[DFT (PBEsol)] hcp Re, -2.4% (0001) biaxial strain: (0001) out-of-plane strain = 1.563 %
[rVV10] D022 Al3Ti [I4/mmm]: min. optical phonon freq. at Γ (imag. as negative) = 197.6 cm^-1
[GW (G₀W₀@PBE)] MgO [Fm-3m]: theoretical direct gap Eg,dir = 7.156 eV; vs lab value: band gap = 7.7 eV (direct, optical)
[DFT (PBE)] CuAu-ordered In0.5Ga0.5Sb [P-4m2]: Debye temperature from elastic wave velocities = 210.6 K
[DFT (PBEsol)] GaAuO2 [R-3m]: second-order elastic constant C33 = 463.5 GPa, second-order elastic constant C44 = 27.82 GPa, Poisson's ratio (Voigt–Reuss–Hill average) = 0.351, polycrystalline longitudinal sound velocity = 4.949 km s⁻¹, polycrystalline transverse sound velocity = 2.369 km s⁻¹, Debye temperature from elastic wave velocities = 346.6 K
[PET-OMat-S (machine-learned potential)] MoNbN [P3m1]: volume per atom = 13.3 Å3/atom
[r2SCAN meta-GGA] B2 AlIr [Pm-3m], pressure: 8 GPa (remark: doubtful): density of states N(E) averaged over approximately EF ± 0.2 eV = 0.190 states/eV per atom
[PET-MAD-S 1.6 (machine-learned potential)] TiPtRuNb [P4mm]: min. optical phonon freq. at Γ (imag. as negative) = 84.19 cm^-1